Calculated properties

Compound	Space group	System	Method	Remark	Result
monoclinic Al7InN5P3	Pm	-	r2SCAN	-	electron effective mass 0.30 m0
tetragonal BaO8PbW2	I-4m2	-	PBEsol	-	elastic stiffness constant C33 140.2 GPa; elastic stiffness constant C44 7.05 GPa; VRH Poisson's ratio 0.400; longitudinal wave speed cL in a polycrystal 3.530 km/s; transverse sound velocity vt of the polycrystalline aggregate 1.441 km/s; Debye temperature from elastic wave velocities 185.1 K
GeSi2C2Sn	P3m1	+5.4% shear strain between [1-100] and [11-20]	LDA	-	calculated bandgap 0.00 eV
triclinic CsO4Se	P-1	-	r2SCAN	-	bulk modulus B0 15 GPa
tetragonal AuBa2LiO4	P4/mmm	-	PBEsol	-	hole effective mass (harmonic mean over directions) 1.205 m0; G_VRH 39.23 GPa; polycrystalline Young's modulus (Hill) 102.4 GPa; VRH Poisson's ratio 0.305; longitudinal wave speed cL in a polycrystal 4.399 km/s
rhombohedral Br6Cu2Mo	R-3	(0001) biaxial strain, ε = +1.2%	optB86b-vdW	-	density of states within about 0.2 eV of the Fermi energy 0.512 states/eV per atom; spin polarisation of the electronic states near the Fermi level 99.35 %; largest on-site spin moment 1.799 Bohr magnetons
monoclinic AgBiLiLuTe4	P2/m	-	PET-MAD-S 1.6 (machine-learned potential)	-	bulk modulus B0 41 GPa
cubic AsLuO6Sr2	Fm-3m	-	PBEsol	-	electron effective mass 0.36 m0
trigonal AlMo2O8Rb	P-3m1	-	r2SCAN	-	lowest ω_opt(Γ) (< 0 if imaginary) -30.99 cm^-1; mean electronic dielectric constant ε∞ 2.871; directionally averaged long-wavelength refractive index 1.694; optical anisotropy Δn (ne − no) -0.037
cubic F6InLa	Fm-3m	-	HSE06	-	formation energy per atom -3.49 eV atom⁻¹
Ba2Te2SeS	P1	+1.2% biaxial strain in the (001) plane	PET-OMat-S (machine-learned potential)	-	V/N 38.3 Å³ per atom
KVBr4Cl2	I-4m2	-	vdW-DF3-opt1	-	formation energy per atom -1.29 eV atom⁻¹
rhombohedral Ca2CuPt3	R-3m	-	LDA	-	V/N 17.2 Å³ per atom
monoclinic AgCdLiO2	C2/m	-	r2SCAN	-	V/N 12.9 Å³ per atom
TiNbWAl	I4/mmm	-	SCAN	doubtful: it includes the strain energy of another functional's geometry	Ti2WAl–Nb2WAl mixing energy (P4/mmm endmembers as reference) -25.36 meV atom⁻¹
monoclinic C2Ti3Zr	Pm	-	r2SCAN+SOC	-	formation energy per atom -0.75 eV atom⁻¹
rhombohedral H6RhY	R-3m	-	rSCAN	-	hole effective mass (harmonic mean over directions) 0.263 m0
tetragonal Fe4Ga3Ge	P4/mmm	-	PBEsol	-	lowest ω_opt(Γ) (< 0 if imaginary) 84.71 cm^-1
orthorhombic O4PbSi	P2221	-	AM05	-	V/N 18.6 Å³ per atom
orthorhombic Cs2LiNaSe4Zn2	C222	-	PBEsol	-	formation energy per atom -1.00 eV atom⁻¹
trigonal MgSb2Zn2	P-3m1	-	PET-OMat-S (machine-learned potential)	-	V/N 24.2 Å³ per atom
TaCu3	Fm-3m	-	PET-MAD-S 1.6 (machine-learned potential)	-	G_VRH 41.81 GPa; polycrystalline Young's modulus (Hill) 116.6 GPa; elastic stiffness constant C11 280.0 GPa; elastic stiffness constant C12 94.68 GPa; elastic stiffness constant C13 176.8 GPa; elastic stiffness constant C33 197.8 GPa
In3Ga5P8	P3m1	-	r2SCAN	-	density ρ 4.384 g/cm^3; mean distance to the closest neighbouring atom 2.404 angstrom; a-axis lattice constant 3.960 angstrom; cell length c 26.24 angstrom; average P-site bond length (4 nearest neighbors) 2.439 angstrom
orthorhombic AgLa2Mg	Amm2	with the lattice vectors of Sr2AgMg	MS-PBEl	-	density of states within about 0.2 eV of the Fermi energy 1.896 states/eV per atom; ⟨vF⟩ 1.664 10⁵ m/s